Simulation summary

According to r²SCAN, S at the O position adjacent to a Ga vacancy (S_O–V_Ga) in β-gallium oxide (charge -3, on the Ga site with 4 O at 1.84 to 1.87 Å, the Ga site with 4 O at 1.84 to 1.87 Å, the Ga site with 4 O at 1.84 to 1.87 Å and the O site with 3 Ga at 1.84 to 1.94 Å, atom: Ga with 5 O at 1.95 to 2.12 Å and 1 S at 2.23 Å, 2.2 Å from the defect) has a Bader charge of Ga (ground state) of 1.84 e and a change in the Bader charge of Ga (from the perfect crystal) of -0.16 e.